DFT results

When gold substituting for indium in cubic Al3InAs4 [P-43m] (an ordered alloy) is calculated with HSE, the shortest Au–As bond length, q = +1 is 2.48 Å, the gold displacement from the lattice site in the +1 charge state is 0.17 Å, the shortest Au–As bond length, q = 0 is 2.52 Å, the gold displacement from the lattice site in the 0 charge state is 0.00 Å, the shortest Au–As bond length, q = -1 is 2.53 Å and the gold displacement from the lattice site in the -1 charge state is 0.01 Å.